Cu$_{3}$Ga$_{3}$Te$_{4}$Se$_{2}$(7 0 $\bar{1}$) slab in C2 | r2SCAN+rVV10 | surface energy 0.5 J/m²